First-principles data

Substitutional Sn on the Mg site (Sn_Mg) (next to 6 Mg and 8 Sc) in Mg5Sc6Al [No. 65] (on 1 of 15 sublattice sites) was studied in r²SCAN+D3(BJ), where its ΔE_sub equals -1.85 eV.

Within HSE, substitutional C on the N site (C_N) in B5N4P [No. 82] (on 1 of 16 sublattice sites) (remark: doubtful: it includes the strain energy of another functional's geometry) is found to have a ΔE_sub of 3.61 eV.

Within r²SCAN+D3(BJ)-ATM+SOC, substitutional In on the vanadium site (In_V) in VS [No. 187] (on 1 of 18 sublattice sites) is found to have a ΔE_sub of 4.34 eV.

Substitutional I on the Cl site (I_Cl) (site 1 of 2) in Na2CdSnCl6 [No. 146] (on 1 of 24 sublattice sites) was studied in LDA (remark: doubtful: it includes the strain energy of another functional's geometry), where its ΔE_sub equals 0.83 eV.

Substitutional Al on the Ga site (Al_Ga) (site 3 of 3) in Sr2Ga3 [No. 15] (on 1 of 18 sublattice sites) was studied in r²SCAN+D3(BJ), where its ΔE_sub equals 0.58 eV.

Substitutional Zr on the Ti site (Zr_Ti) (next to 8 Fe) in Ti4Fe3Ni [No. 47] (on 1 of 16 sublattice sites) was studied in r²SCAN+SOC (remark: doubtful: it includes the strain energy of another functional's geometry), where its ΔE_sub equals 0.79 eV.

Within GGA-PBEsol, substitutional Ag on the Ca site (Ag_Ca) (4-fold site) in Ca3SnF2 [No. 63] (on 1 of 12 sublattice sites) is found to have a ΔE_sub of 2.74 eV.

Within r²SCAN+SOC, substitutional W on the vanadium site (W_V) (site 2 of 4) in HfTa3V4C8 [No. 6] (on 1 of 8 sublattice sites) (remark: doubtful: it includes the strain energy of another functional's geometry) is found to have a ΔE_sub of 1.25 eV.

Within PET-OMat-S (machine-learned potential), substitutional Hf on the Nb site (Hf_Nb) (15-fold site) in Nb4Cu3 [No. 65] (on 1 of 16 sublattice sites) is found to have a ΔE_sub of -0.47 eV.

Within GGA-PBEsol, substitutional Nb on the Si site (Nb_Si) in fluorite-type CoSi2 (on 1 of 16 sublattice sites) is found to have a ΔE_sub of 0.75 eV.

Substitutional Mg on the In site (Mg_In) (site 2 of 2) in Sc12ZnIn3 [No. 123] (on 1 of 6 sublattice sites) was studied in PET-OMat-S (machine-learned potential), where its ΔE_sub equals 1.37 eV.

Zr substituting for Mo in MgMoN2 [P63/mmc] (1 in 8) was studied in GGA-PBEsol, where its ΔE_sub equals -0.08 eV.

Substitutional Ca on the Nb site (Ca_Nb) in NbTe4 [No. 15] (on 1 of 6 sublattice sites) was studied in PET-OMat-S (machine-learned potential), where its ΔE_sub equals -0.51 eV.

Substitutional N on the B site (N_B) in YIr3B2 [No. 191] (on 1 of 12 sublattice sites) was studied in GGA-PBEsol, where its ΔE_sub equals 2.32 eV.

Within GGA-PBEsol, substitutional Ba on the La site (Ba_La) in LaRu2AlO6 [No. 31] (on 1 of 4 sublattice sites) is found to have a ΔE_sub of 2.68 eV.

Substitutional Cr on the Mo site (Cr_Mo) in WMoS2Te2 [No. 160] (on 1 of 4 sublattice sites) was studied in GGA-PBEsol (remark: doubtful: it includes the strain energy of another functional's geometry), where its ΔE_sub equals 0.74 eV.

Within BEEF-vdW, Ir substituting for Co in SrCo2PAs [I4mm] (1 in 10) (remark: doubtful: it includes the strain energy of another functional's geometry) is found to have a ΔE_sub of -0.02 eV.

Substitutional Li on the C site (Li_C) in SiC2N4 [No. 224] (on 1 of 16 sublattice sites) was studied in N12 (remark: doubtful: it includes the strain energy of another functional's geometry), where its ΔE_sub equals 5.52 eV.

Within SevenNet-l3i5 (machine-learned potential), Ru substituting for Co (site 2 of 3) in Mn3Co4Pt [P-4m2] (1 in 16) is found to have a ΔE_sub of 0.46 eV.

Substitutional Ta on the Zn site (Ta_Zn) in ZnTe [No. 181] (on 1 of 12 sublattice sites) was studied in GGA-PBEsol (remark: doubtful: the cell isn't fully relaxed), where its ΔE_sub equals 2.36 eV.

Within vdW-DF3-opt1, Al substituting for Si in Ba2Ga3Si [Fmmm] (1 in 4) (remark: doubtful: it includes the strain energy of another functional's geometry) is found to have a ΔE_sub of 0.43 eV.

Within vdW-DF-cx, substitutional Nb on the Bi site (Nb_Bi) in La2BiO2 [No. 139] (on 1 of 5 sublattice sites) (remark: doubtful: it includes the strain energy of another functional's geometry) is found to have a ΔE_sub of 5.56 eV.

Co substituting for Ni in ZrNi2In5 [C2/m] (1 in 8) was studied in r²SCAN, where its ΔE_sub equals 0.81 eV.

Within LDA, substitutional vanadium on the Al site in CsCl-type NiAl (on 1 of 16 sublattice sites) (remark: doubtful: it includes the strain energy of another functional's geometry) is found to have a ΔE_sub of 1.51 eV.

Within PET-OMat-S (machine-learned potential), substitutional Y on the Sc site (Y_Sc) in ScIn3S6 [No. 11] (on 1 of 4 sublattice sites) is found to have a ΔE_sub of -0.91 eV.

Within LDA, substitutional Sb on the S site (Sb_S) in KHS [No. 63] (on 1 of 8 sublattice sites) (remark: doubtful: it includes the strain energy of another functional's geometry) is found to have a ΔE_sub of 3.44 eV.

Substitutional I on the S site (I_S) (site 3 of 7) in TaW3S7Te [No. 1] (on 1 of 14 sublattice sites) was studied in MACE-MPA-0 (machine-learned potential) (remark: doubtful: it includes the strain energy of another functional's geometry), where its ΔE_sub equals 1.25 eV.

Within HSE, substitutional Cl on the S site (Cl_S) in CdIn2S2Se2 [No. 5] (on 1 of 10 sublattice sites) is found to have a ΔE_sub of 0.86 eV.

Within BEEF-vdW, substitutional Nb on the vanadium site (Nb_V) in L10 VIr (on 1 of 16 sublattice sites) is found to have a ΔE_sub of -0.01 eV.

Within GGA-PBEsol, substitutional Si on the Ga site (Si_Ga) in Sr5Ga2Al3Sn [No. 187] (on 1 of 6 sublattice sites) is found to have a ΔE_sub of -0.07 eV.

Within GGA-PBEsol, substitutional Ge on the As site (Ge_As) in In4NPAs2 [No. 111] (on 1 of 8 sublattice sites) is found to have a ΔE_sub of 1.10 eV.

Within LDA, substitutional Pb on the Ga site (Pb_Ga) (site 4 of 8) in Ga2AsSb [No. 8] (on 1 of 24 sublattice sites) (remark: doubtful: it includes the strain energy of another functional's geometry) is found to have a ΔE_sub of 1.23 eV.